We ran HSE06-D3(BJ) on r2SCAN+rVV10 geometries on free-standing monolayer 1H-MoSe2 with one Se vacancy in the upper face (in a periodic sheet of 80 atoms) and found that its calculated gap between the filled and empty levels at Γ is 1.60 eV.

When a bilayer of α-In2Se3-type In2S3 (fourfold side down) on α-In2Se3-type In2S3 (fourfold side up) midway between AcBbA BcCaB and AcBbA CaAbC stacking (under +4% biaxial strain, stacking listed bottom to top, anions in uppercase) is calculated with HSE06-D3(BJ) on r2SCAN+rVV10 geometries (remark: not checked against measurements; sensitive to the layer spacing, which this method didn't relax), the energy relative to AcBbA BcCaB stacking is 38.71 meV per unit cell.

When a Ga atom (bonded to 5 O at 1.89 to 1.97 Å) in amorphous indium gallium zinc oxide with an atomic ratio of In:Ga:Zn = 1:4:1 (defect-free, melt-quenched sample 7) is calculated with r2SCAN with semicore states (remark: such values missed their lab check; a learned potential made the glass), the quadrupole coupling C_Q of ⁷¹Ga is -22.5 MHz.

When a Ga atom (with a share of the trapped electrons; neighbours O at 1.97, 1.97, 2.04 and 2.08 Å; nearest metal Ga at 2.44 Å; 2.24 Å from the defect) at interstitial H (charge -1; as a hydroxyl; nearest metals Ga at 2.2 Å, Zn at 2.5 Å, Ga at 2.5 Å, Ga at 2.7 Å and Ga at 3.1 Å) in a-GaZnO (Ga:Zn = 5:1) is calculated with r2SCAN meta-GGA (remark: such values missed their lab check; a learned potential made the glass; metals trap two of the electrons; includes a lasting rearrangement of the glass), the quadrupole coupling C_Q of ⁷¹Ga is -23.3 MHz and the field-gradient asymmetry η is 0.73.

When amorphous La2O3 with one added Zn atom (charge state 0, averaged over the lowest-energy site in each cell) is calculated with r2SCAN+rVV10 on r2SCAN geometries (remark: not checked against measurements; a learned potential made the glass; charge or spin leaves the guest in some cells; the glass settled further in some cells), the solution energy (against bulk Zn) is 1.05 eV and the solution energy (against a free Zn atom) is -0.64 eV.

When the reaction CH3* → CH2* + H* (decomposition of an adsorbed fragment; the group's H moves to a surface Si atom that is bonded to its site) at the two atoms of one dimer (Si-CH3 and bare Si) on 3C-SiC(001)-2×1 with the rest of the surface covered by H (1.52 nm² supercell) is calculated with r2SCAN+rVV10, the zero-point correction to the activation barrier is -0.21 eV and the zero-point correction to the reaction energy is -0.13 eV.

We ran r2SCAN meta-GGA on Ag on Ti's site in Ti3SiC2 [P63/mmc] (the lowest of the inequivalent sites) (remark: not checked against measurements) and found that its solution energy (against bulk Ag and bulk Ti) is 4.64 eV.

We ran r2SCAN on r2SCAN+rVV10 geometries on one CH4 molecule in amorphous GeSe2 (remark: not checked against measurements; a learned potential made the glass; in some cells counted from a lower form of the glass) and found that its solution energy at the lowest site (from the free gas, negative if bound, median over 5 cells) is 0.01 eV.